* Mg2SnGeN4 (Pmn21), p-type transport: r²SCAN with spin–orbit coupling (PF/τ)_max (300 K) 26 ×10¹⁰ W/(m K² s), (PF/τ)_max (600 K) 49 ×10¹⁰ W/(m K² s), (PF/τ)_max (900 K) 59 ×10¹⁰ W/(m K² s)
* PdSb2S4 (P21/c), p-type transport: HSE06 with spin–orbit coupling (PF/τ)_max (300 K) 4.1 ×10¹⁰ W/(m K² s), (PF/τ)_max (600 K) 11 ×10¹⁰ W/(m K² s), (PF/τ)_max (900 K) 19 ×10¹⁰ W/(m K² s)